| Compound | Symmetry | System | Functional | Work function [eV] |
|---|---|---|---|---|
| Zn2InAl2 | - | (100)-oriented slab, thickness t ≈ 10 Å (ordered-cell indices), Tl substitution at the outermost In sites | HSE | 4.32 |
| Ca3Cu2O4Br2 | I4/mmm | sheet, 2 layers | r2SCAN+D3(BJ) | 5.73 |
| Ag2Cu7 | I4/mmm, No. 139 | (110) surface plane, film thickness 3.9 Å | r2SCAN+SOC | 4.66 |
| MnFe3Co | Imm2, No. 44 | (010) surface plane, film thickness 3.5 Å | GGA-PBEsol | 4.76 |
| LaAu2AgAl2 | P-3m1 | (11-20) surface, 11.0 Å film | r2SCAN+SOC | 4.02 |
| Ba2Sr2Ca3 | P-1, No. 2 | (001) surface plane, film thickness 17.4 Å | r2SCAN+SOC | 2.67 |
| Pt2CuIn4 | R-3m | (11-20) surface, 8.6 Å film | r2SCAN+SOC | 4.38 |
| Hf4BiAsP2 | P-6m2, No. 187 | (11-20) surface plane, film thickness 9.3 Å | SG4 | 3.91 |
| CaSn4Se6 | - | (100)-oriented slab, thickness t ≈ 9 Å (ordered-cell indices), Te substitution at the outermost Se sites | HSEsol | 5.06 |
| CoCu3Al4 | P4/mmm, No. 123 | (110) surface plane, film thickness 4.1 Å | r2SCAN+rVV10 | 4.68 |
| RhCoCu2Al6 | P3m1, No. 156 | (11-20) surface plane, film thickness 4.1 Å | GGA-PBEsol | 4.57 |
| MgNbPt2 | P4/mmm, No. 123 | (110) surface plane, film thickness 8.1 Å | MS-PBEl | 4.44 |